First-principles data

one Pt adatom on free-standing graphene with a V2(H)4 divacancy, i.e. one H bonded to each of the 4 rim atoms; rev-vdW-DF2 on r²SCAN+rVV10 geometries (remark: the same calculation in r2SCAN+rVV10 missed its lab check; a lower state that displaces an atom of the sheet isn't counted); binding energy (at its deepest site, against the free atom, positive if bound) 2.79 eV; energy relative to an adatom on the pristine sheet (at its deepest site) -0.93 eV
single Sb atom on free-standing ML 1T-HfS2 with a top-bottom S vacancy pair at the shortest possible separation; r²SCAN+rVV10 (remark: this method missed its lab check; may not be converged); binding energy (at its deepest site, against the free atom, positive if bound) 4.38 eV; energy relative to the free atom (at the transition state for passing through) -1.91 eV; energy relative to bulk Sb (at its deepest site) -1.59 eV; energy relative to bulk Sb (at the transition state for passing through) 0.88 eV; energy relative to an adatom on the pristine sheet (at its deepest site) -3.91 eV; energy relative to an adatom on the pristine sheet (at the transition state for passing through) -1.44 eV
one K atom on a perfect, vacancy-free 1T-HfSe2 ML sheet (freestanding); HSE06+rVV10 on r²SCAN+rVV10 geometries (remark: the same calculation in r2SCAN+rVV10 missed its lab check); binding energy (at its deepest site, against the free atom, positive if bound) 2.56 eV
one V atom on free-standing graphene with a six-atom hole (one ring) whose 6 rim atoms each carry one H; RPBE on r²SCAN+rVV10 geometries (remark: the same calculation in r2SCAN+rVV10 missed its lab check); binding energy (at its deepest site, against the free atom, positive if bound) 1.20 eV; energy relative to the free atom (at the transition state for passing through) -0.17 eV; energy relative to an adatom on the pristine sheet (at its deepest site) -0.54 eV; energy relative to an adatom on the pristine sheet (at the transition state for passing through) 0.49 eV
Cu (Fm-3m), Ru-H pair (Ru on Cu's site and interstitial H), 108-site supercell, 1.73 Å apart, sharing 4 host neighbours, H beside 5 Cu; RPBE on rescaled r²SCAN geometries (remark: not checked against measurements); binding energy (positive if they attract) 0.349 eV
Al (Fm-3m), W-O pair (W on Al's site and interstitial O), 108-site supercell, 3.44 Å apart, sharing 2 host neighbours, O beside 4 Al; RPBE on rescaled r²SCAN geometries (remark: not checked against measurements; takes r2SCAN's k-mesh correction, which is too large for this functional; may not be converged with the k-mesh); binding energy (positive if they attract) 0.036 eV
Sn adatom on a free-standing 1H-WSe2 monolayer with a V_Se2 column vacancy (top and bottom Se of the same column missing); RPBE on r²SCAN+rVV10 geometries (remark: the same calculation in r2SCAN+rVV10 missed its lab check); binding energy (at its deepest site, against the free atom, positive if bound) 1.99 eV; energy relative to the free atom (at the transition state for passing through) 1.30 eV; energy relative to an adatom on the pristine sheet (at its deepest site) -1.53 eV; energy relative to an adatom on the pristine sheet (at the transition state for passing through) 1.75 eV
one W adatom on unsupported graphene with one missing C atom, under 4% biaxial tension; HSE06+rVV10 on r²SCAN+rVV10 geometries (remark: the same calculation in r2SCAN+rVV10 missed its lab check); binding energy (at its deepest site, against the free atom, positive if bound) 9.61 eV; energy relative to the free atom (at the transition state for passing through) -7.15 eV; energy relative to an adatom on the pristine sheet (at its deepest site) -8.80 eV; energy relative to an adatom on the pristine sheet (at the transition state for passing through) -6.35 eV
Rh adatom on substrate-free graphene with a V_2 (divacancy) defect; RPBE on r²SCAN+rVV10 geometries (remark: the same calculation in r2SCAN+rVV10 missed its lab check); binding energy (at its deepest site, against the free atom, positive if bound) 5.51 eV; energy relative to the free atom (at the transition state for passing through) -4.63 eV; energy relative to an adatom on the pristine sheet (at its deepest site) -4.60 eV; energy relative to an adatom on the pristine sheet (at the transition state for passing through) -3.73 eV
one Nb atom on free-standing pristine monolayer 1H-MoTe2; HSE06+rVV10 on r²SCAN+rVV10 geometries (remark: the same calculation in r2SCAN+rVV10 missed its lab check); binding energy (at its deepest site, against the free atom, positive if bound) 5.92 eV
Ag (Fm-3m), In-Rh pair (In on Ag's site and Rh on Ag's site), 108-site supercell, 4.13 Å apart, on lattice sites 4.11 Å apart, sharing 4 host neighbours; RPBE on rescaled r²SCAN geometries (remark: the same calculation in r2SCAN missed its lab check on indium's pairs in Cu and Ag; may not be converged with the k-mesh); binding energy (positive if they attract) -0.047 eV
single indium adatom on a suspended pristine graphene membrane; rev-vdW-DF2 on r²SCAN+rVV10 geometries (remark: the same calculation in r2SCAN+rVV10 missed its lab check; may not be converged); binding energy (at its deepest site, against the free atom, positive if bound) 0.94 eV; energy relative to the free atom (at the transition state for passing through) 10.91 eV
single Cr atom on free-standing ML 1T-SnS2 with a top-bottom S vacancy pair at the shortest possible separation; r²SCAN+rVV10 (remark: this method missed its lab check); binding energy (at its deepest site, against the free atom, positive if bound) 4.70 eV; energy relative to the free atom (at the transition state for passing through) -1.87 eV; energy relative to bulk Cr (at its deepest site) -0.95 eV; energy relative to bulk Cr (at the transition state for passing through) 1.88 eV; energy relative to an adatom on the pristine sheet (at its deepest site) -1.50 eV; energy relative to an adatom on the pristine sheet (at the transition state for passing through) 1.33 eV
one Li atom on substrate-free monolayer 1H-WSe2 with a W-centred vacancy including three of its first-shell Se atoms (cut from the top face); RPBE on r²SCAN+rVV10 geometries (remark: the same calculation in r2SCAN+rVV10 missed its lab check); binding energy (at its deepest site, against the free atom, positive if bound) 2.34 eV; energy relative to the free atom (at the transition state for passing through) -2.17 eV; energy relative to an adatom on the pristine sheet (at its deepest site) -1.66 eV; energy relative to an adatom on the pristine sheet (at the transition state for passing through) -1.48 eV
one Sn atom on free-standing graphene with a four-atom hole (one C and its three neighbours) whose 6 rim atoms each carry one H; HSE06+rVV10 on r²SCAN+rVV10 geometries (remark: the same calculation in r2SCAN+rVV10 missed its lab check); binding energy (at its deepest site, against the free atom, positive if bound) 1.70 eV; energy relative to the free atom (at the transition state for passing through) -0.17 eV; energy relative to an adatom on the pristine sheet (at its deepest site) -1.24 eV; energy relative to an adatom on the pristine sheet (at the transition state for passing through) 0.29 eV
one molybdenum atom on free-standing graphene with a double vacancy whose 4 edge atoms are replaced by nitrogen; r²SCAN+rVV10 (remark: this method missed its lab check); binding energy (at its deepest site, against the free atom, positive if bound) 6.22 eV; energy relative to the free atom (at the transition state for passing through) -5.88 eV; energy relative to bulk Mo (at its deepest site) -0.23 eV; energy relative to bulk Mo (at the transition state for passing through) 0.11 eV; energy relative to an adatom on the pristine sheet (at its deepest site) -5.93 eV; energy relative to an adatom on the pristine sheet (at the transition state for passing through) -5.59 eV
one K adatom on free-standing 1L 1H-MoS2 with one substitutional Nb (Nb_Mo); rev-vdW-DF2 on r²SCAN+rVV10 geometries (remark: the same calculation in r2SCAN+rVV10 missed its lab check); binding energy (at its deepest site, against the free atom, positive if bound) 3.49 eV; energy relative to the free atom (at the transition state for passing through) 8.11 eV; energy relative to an adatom on the pristine sheet (at its deepest site) -1.87 eV; energy relative to an adatom on the pristine sheet (at the transition state for passing through) 9.73 eV
one Y atom on free-standing monolayer h-BN with a six-atom hole (one ring) whose 6 rim atoms each carry one H; rev-vdW-DF2 on r²SCAN+rVV10 geometries (remark: the same calculation in r2SCAN+rVV10 missed its lab check); binding energy (at its deepest site, against the free atom, positive if bound) 1.01 eV; energy relative to the free atom (at the transition state for passing through) -0.25 eV; energy relative to an adatom on the pristine sheet (at its deepest site) -0.44 eV; energy relative to an adatom on the pristine sheet (at the transition state for passing through) 0.32 eV
free-standing defect-free H-phase MoS2 monolayer with one Pt adatom, at 4% biaxial tensile strain; r²SCAN+rVV10 (remark: this method missed its lab check); binding energy (at its deepest site, against the free atom, positive if bound) 3.40 eV; energy relative to the free atom (at the transition state for passing through) -1.41 eV; energy relative to bulk Pt (at its deepest site) 2.71 eV; energy relative to bulk Pt (at the transition state for passing through) 4.70 eV
one Re adatom on free-standing monolayer h-BN with a tetravacancy (one N and its three neighbours removed) with O substituted at all 6 rim sites; HSE06+rVV10 on r²SCAN+rVV10 geometries (remark: the same calculation in r2SCAN+rVV10 missed its lab check; a second code binds it more weakly); binding energy (at its deepest site, against the free atom, positive if bound) 0.29 eV; energy relative to the free atom (at the transition state for passing through) 1.29 eV
one Ir atom on a suspended 1H-MoS2 monolayer having a single upper-face S vacancy, with 6% biaxial tensile strain; RPBE on r²SCAN+rVV10 geometries (remark: the same calculation in r2SCAN+rVV10 missed its lab check); binding energy (at its deepest site, against the free atom, positive if bound) 5.43 eV; energy relative to the free atom (at the transition state for passing through) -3.90 eV
one Fe adatom on free-standing monolayer h-BN with a tetravacancy (one N and its three neighbours removed) with O substituted at all 6 rim sites; HSE06+rVV10 on r²SCAN+rVV10 geometries (remark: the same calculation in r2SCAN+rVV10 missed its lab check); binding energy (at its deepest site, against the free atom, positive if bound) 0.12 eV; energy relative to the free atom (at the transition state for passing through) 0.46 eV; energy relative to an adatom on the pristine sheet (at its deepest site) -0.13 eV; energy relative to an adatom on the pristine sheet (at the transition state for passing through) 0.45 eV
Mo (No. 229), Ti-N pair (Ti on Mo's site and interstitial N), separated by 2.15 Å, 4 host atoms adjacent to both, 5 Mo around N, 108-site supercell; RPBE on rescaled r²SCAN geometries (remark: not checked against measurements; the interaction reaches far, so further shells and periodic images may matter); binding energy (positive if they attract) 0.408 eV
one Li atom on free-standing pristine monolayer 1H-MoSe2; rev-vdW-DF2 on r²SCAN+rVV10 geometries (remark: the same calculation in r2SCAN+rVV10 missed its lab check); binding energy (at its deepest site, against the free atom, positive if bound) 1.40 eV; energy relative to the free atom (at the transition state for passing through) 1.44 eV
atomic hydrogen (one atom) on free-standing perfect graphene; r²SCAN+rVV10 (remark: barely checked against measurements); binding energy (at its deepest site, against the free atom, positive if bound) 0.85 eV; energy relative to ½ H2 (at its deepest site) 1.48 eV
one Bi atom on free-standing monolayer 1H-WSe2 with two neighbouring Se vacancies in the upper face; RPBE on r²SCAN+rVV10 geometries (remark: the same calculation in r2SCAN+rVV10 missed its lab check); binding energy (at its deepest site, against the free atom, positive if bound) 2.03 eV; energy relative to the free atom (at the transition state for passing through) 4.30 eV; energy relative to an adatom on the pristine sheet (at its deepest site) -2.09 eV; energy relative to an adatom on the pristine sheet (at the transition state for passing through) 4.24 eV
one Nb atom on free-standing graphene with a four-atom hole (one C and its three neighbours) whose 6 rim atoms each carry one H; RPBE on r²SCAN+rVV10 geometries (remark: the same calculation in r2SCAN+rVV10 missed its lab check; a lower state that displaces an atom of the sheet isn't counted); binding energy (at its deepest site, against the free atom, positive if bound) 2.55 eV; energy relative to an adatom on the pristine sheet (at its deepest site) -1.82 eV
one Zn adatom on free-standing monolayer h-BN with a tetravacancy (one N and its three neighbours removed) with O substituted at all 6 rim sites; HSE06+rVV10 on r²SCAN+rVV10 geometries (remark: the same calculation in r2SCAN+rVV10 missed its lab check); binding energy (at its deepest site, against the free atom, positive if bound) 0.18 eV; energy relative to the free atom (at the transition state for passing through) 1.17 eV; energy relative to an adatom on the pristine sheet (at its deepest site) -0.04 eV; energy relative to an adatom on the pristine sheet (at the transition state for passing through) 1.31 eV
one W atom on a perfect, vacancy-free 1T-HfSe2 ML sheet (freestanding); rev-vdW-DF2 on r²SCAN+rVV10 geometries (remark: the same calculation in r2SCAN+rVV10 missed its lab check; may not be converged); binding energy (at its deepest site, against the free atom, positive if bound) 4.92 eV; energy relative to the free atom (at the transition state for passing through) -3.56 eV
one Sn atom on free-standing monolayer 1T-PtSe2 with one Pt vacancy; RPBE on r²SCAN+rVV10 geometries (remark: the same calculation in r2SCAN+rVV10 missed its lab check; the atom pulls one of the sheet's from its place; a much deeper state that heals the lattice may be missing; a lower state that displaces an atom of the sheet isn't counted); binding energy (at its deepest site, against the free atom, positive if bound) 2.81 eV; energy relative to an adatom on the pristine sheet (at its deepest site) -1.74 eV
one Sn atom on free-standing monolayer 1H-MoSe2 with one Se vacancy in the upper face; RPBE on r²SCAN+rVV10 geometries (remark: the same calculation in r2SCAN+rVV10 missed its lab check); binding energy (at its deepest site, against the free atom, positive if bound) 2.58 eV; energy relative to the free atom (at the transition state for passing through) 3.05 eV; energy relative to an adatom on the pristine sheet (at its deepest site) -1.99 eV; energy relative to an adatom on the pristine sheet (at the transition state for passing through) 3.63 eV
Cu adatom on freestanding h-BN monolayer with a one-ring, six-atom pore, 6 rim atoms each bonded to one H; r²SCAN+rVV10 (remark: this method missed its lab check); binding energy (at its deepest site, against the free atom, positive if bound) 0.65 eV; energy relative to the free atom (at the transition state for passing through) -0.05 eV; energy relative to bulk Cu (at its deepest site) 3.48 eV; energy relative to bulk Cu (at the transition state for passing through) 4.09 eV; energy relative to an adatom on the pristine sheet (at its deepest site) -0.07 eV; energy relative to an adatom on the pristine sheet (at the transition state for passing through) 0.53 eV